Calculated properties

We ran r2SCAN on triclinic Ba₂B₁₀O₁₇ in P1̄, no. 2 and found that its electron mass 22° off the [110] direction is 0.64 m₀, its electron mass 14° off the [101̄] direction is 0.74 m₀ and its electron mass 19° off the [11̄1] direction is 0.92 m₀.